* pristine Ir(111), C atom (bonded to 3 F and C; C-F 1.34 to 1.35 Å, C-C 1.52 Å) of intact adsorbed hexafluoroacetylacetone (enol), θ = 0.98 nm⁻²: r2SCAN+rVV10 height above the adsorbate-free surface's top heavy atom 3.1 Å